Simulation summary

r²SCAN+rVV10 run on SnMgNa5Sb (Pmmn) finished: density = 2.81 g/cm³, energy above competing phases = 11 meV/atom, cohesive energy = 2.13 eV/atom
DFT-r2SCAN run on AuIrSc2 (Fm-3m) finished: density = 11.09 g/cm³, energy above competing phases = 60 meV/atom, cohesive energy = 5.58 eV/atom, states at Fermi level = 0.54 per eV per atom
DFT-r2SCAN run on SbAsO4 (Pnma) finished: density = 4.68 g/cm³, energy above competing phases = 37 meV/atom, cohesive energy = 4.15 eV/atom
DFT-r2SCAN run on NbAlO4 (P2/c) finished: static dielectric constant = 22.1 [experiment: NbAlO4 (C2/m): static permittivity 12 (ceramic, at microwave frequency)]